## MnNi5P (P4/mmm)
hybrid DFT (HSE06) results
remark: doubtful
volume: 12 Å³ per atom

## IrBiTe (Pca21)
DFT (PBEsol) results
volume: 23 Å³ per atom

## AsAuKRb (P21/m)
MACE-MPA-0 (machine-learned potential) results
volume: 32 Å³ per atom

## BGaP2 (P3m1), biaxial ε_∥ = +1.5%, (0001) plane
DFT (PBEsol) results
volume: 16 Å³ per atom

## Al3CaCu2 (P6/mmm)
r2SCAN+SOC results
volume: 17 Å³ per atom

## ordered ScTe0.5S0.5 (P63/mmc), biaxial ε_∥ = -2.4%, (0001) plane
MACE-MPA-0 (machine-learned potential) results
volume: 21 Å³ per atom

## F6NiZr (R-3)
DFT (PBEsol) results
volume: 15 Å³ per atom

## CHfSiTi (Pmn21)
DFT (PBEsol) results
volume: 13 Å³ per atom